Task: estimate the DFT (PBE) result for NaS4V2 (P2/m).
Answer: crystallographic density Dx 3.150 g/cm³, mean nearest-neighbour distance 2.443 Å, lattice parameter a 5.653 Å, cell length b 3.297 Å, c-axis length 7.158 Å and conventional unit-cell parameter β 90.25 °

Q: What does DFT (PBEsol) give for Ta2WGe3 (Cmcm)?
A: The crystallographic density Dx is 12.46 g/cm³, the mean nearest-neighbour distance is 2.551 Å, the lattice parameter a is 5.102 Å, the cell length b is 15.91 Å, the c-axis length is 5.014 Å and the ⟨d⟩ from the Ge site to its 6 NNs is 2.612 Å.